Calculated properties

## tetragonal Cu3Ba2YO6 (space group P4/mmm, #123)
r2SCAN meta-GGA results
a-axis lattice constant: 3.848 Å
cell parameter along the c axis: 11.92 Å
D_calc: 6.116 g/cm^3
average nearest-neighbor distance: 2.078 Å
experimental value: a = 3.858, c = 11.827 Å (tetragonal, 296 K, neutron powder diffraction), density = 6.19 g/cm³ (tetragonal oxygen-defect perovskite, single crystal, X-ray density from cell, single-crystal X-ray diffraction)

## SnGa2I6 (space group R3, #146)
SevenNet-0+D3(BJ) (machine-learned potential) results
remark: without LO-TO splitting
ω_max(Γ): 231 cm^-1

## Pd2PtFeMn2 (space group P4mm, #99), +3% uniaxial strain parallel to [110]
WC results
remark: not the ground state
magnetic moment: 2.04 μB per atom

## NbNaCs2OCl5 (space group I4mm, #107)
DFT-LDA results
remark: doubtful: the average over energy may be far from the value at the Fermi level itself, and can even change the other way
average DOS within approximately ±0.2 eV of the Fermi level: 0.472 states/eV per atom